At the HSE06 ΔSCF on r2SCAN+rVV10 geometries level, a C atom (in C2H7Si; bonded to 3 H and Si; one of 2 alike) of reacted SiHMe3 (split into C2H7Si (on N) and CH3 (on Ga)) on pristine GaN (10-10) facet (adsorbed at an areal density of 1.01/nm²) (remark: its lab check passed, but had no case like this; other products may be lower) shows a C 1s core ionization energy (relative to the vacuum level of the surface with no adsorbate, calibrated using one experimental peak) of 289.28 eV.
According to HISS, the H_i–Ga_Al complex in corundum (Al2O3) (overall spin moment 0 μB when the defect charge is +1, 1 μB when it is 0, metastable arrangement when it is +1) (remark: one charge is never the lowest (negative U); such values missed their lab check) has an optical ionization energy (vertical) for electron detrapping from charge 0 of 7.50 eV and a vertical transition energy for radiative hole capture, initial charge state 0 of 1.94 eV.